First-principles data

We ran DFT (LDA) on the (010) surface of GeSnO4 in Cmmm (10.0 Å film) and found that its computed Eg is 0.73 eV.
We ran DFT-PBEsol on the S_{P} defect in Y2PCl3 in P4/mmm (on 1 of 4 sublattice sites) and found that its energy of substitution is -2.24 eV.
When In2AlAs3 in Cm is calculated with DFT-PBEsol, the unit-cell parameter a is 7.276 angstrom, the cell length b is 12.62 angstrom and the cell parameter along the c axis is 4.202 angstrom.
When the Zr_{Hf} defect (14-fold site) in Hf5Sb4 in P6_3/mcm (on 1 of 20 sublattice sites) is calculated with PET-OMAD-S (machine-learned potential), the energy of substitution is -0.40 eV.
We ran DFT-PBEsol on hexagonal PtSn and found that its average DOS within approximately ±0.2 eV of the Fermi level is 0.364 states/eV per atom and its avg. Fermi velocity vF is 9.804 10⁵ m/s.
We ran TPSS on ZrVTeS7 in P1 and found that its average DOS within approximately ±0.4 eV of the Fermi level is 0.319 states/eV per atom.
We ran DFT-PBEsol on the neutral Hg_{Cd} defect (site 2 of 2) in ordered Cd0.5Hg0.25Zn0.25S in P3m1 (supercell size: 32 atoms) and found that its mean outward displacement of first-shell atoms from the defect site is 0.018 angstrom and its maximum host-atom displacement is 0.037 angstrom.
We ran DFT-PBEsol on zinc-blende CdSe in F-43m and found that its longitudinal sound speed in the polycrystalline material is 3.611 km s⁻¹, its transverse elastic wave velocity in the polycrystal is 1.665 km s⁻¹ and its Debye characteristic temperature from elastic data is 183.5 K. Measurements on CdSe (P63mc) find a longitudinal speed of sound of 3.86 km/s (300 K) and a Debye temperature of 181 K. Measurements on CdSe (hexagonal, class 6mm, P63mc) find a transverse speed of sound of 1540 m/s (piezoelectrically stiffened shear mode v4D).
When MgHgSi2S5O in P1 is calculated with DFT-PBEsol, the electron band mass is 0.22 m₀.
When Co3Al4 in Cm is calculated with PET-OMat-S (machine-learned potential) (remark: without LO-TO splitting), the highest-frequency Γ mode without LO–TO splitting is 386 cm-1.
We ran DFT (LDA) on the (010) facet of ordered MgSe0.75Te0.25 in Cm (film thickness 4.3 Å) and found that its electron affinity is 3.32 eV.
We ran rev-vdW-DF2 on a neutral Te vacancy (3-fold site) in MnBi2Te4 in R-3m (under +3% of biaxial strain in the (0001) plane, 28-atom cell) and found that its mean outward displacement of first-shell atoms from the defect site is -0.199 angstrom and its maximum host-atom displacement is 0.425 angstrom.
We ran DFT-PBEsol on the neutral Cu_{i} defect in Sn2GeSi9 in P31m (36-atom supercell, referenced to the pure elements) and found that its formation energy E_f is 0.98 eV.
When the (001) facet of rock-salt potassium chloride (film thickness 12.5 Å) is calculated with DFT (LDA), the surface energy σ is 0.19 J/m2. As measured, the (001) surface of KCl (Fm-3m) has a surface energy of 0.11 J/m² ((001) face, extrapolated to 0 K, cleavage or contact angle).
We ran DFT-PBEsol on the (11-20) facet of ordered Cd0.6Zn0.4S0.6Se0.4 in R3m (film thickness 8.1 Å) and found that its electron affinity is 4.18 eV.
When the (0001) surface of hexagonal diamond Si in P63/mmc (15.9 Å film, hydrogen-capped) is calculated with DFT-PBEsol, the ionization potential is 4.49 eV.
When the (11-20) facet of ordered In0.2Al0.8P0.6As0.4 in R3m (film thickness 4.0 Å) is calculated with DFT-PBE, the ionization potential is 5.75 eV.
We ran DFT-PBEsol on the (10-10) facet of wurtzite zinc oxide (film thickness 11.4 Å) (remark: doubtful: it includes the strain energy of another functional's geometry) and found that its surface energy σ is 0.93 J/m2.
When the (110) surface of CsCl-type CsBr in Pm-3m (6.0 Å film) is calculated with DFT-PBEsol, the computed smallest valence-to-conduction band gap at the same k-point is 4.015 eV. Measurements on bulk CsBr (Pm-3m) find a band gap of 7.18 eV.
When the (10-10) surface of PtZnSn2 in P-3m1 (7.6 Å film) is calculated with DFT-PBE, the WF is 4.20 eV.
When the (010) surface of marcasite FeTe2 in Pnnm (15.4 Å film) is calculated with DFT-PBEsol (remark: doubtful), the surface energy σ is 1.11 J/m2.
When the P_{O} defect (next to 1 Hf and 2 Ti) in ordered Hf1.5Ti1.5N2O3 in Amm2 (on 1 of 18 sublattice sites) is calculated with DFT (LDA), the computed E_gap (HOMO-LUMO) is 0.102 eV.
We ran DFT-PBE on ordered Mg0.5Cd0.5GeP2 in I-4 (remark: doubtful: it includes the strain energy of another functional's geometry) and found that its mixing enthalpy with respect to I-42d CdGeP2 and I-42d MgGeP2 is -2.112 meV atom⁻¹.
We ran DFT (LDA) on the Sb_{Ge} defect (site 1 of 2) in ordered Si0.5Ge0.5 in P6_3mc (on 1 of 16 sublattice sites) and found that its computed E_gap (HOMO-LUMO) is 0.000 eV.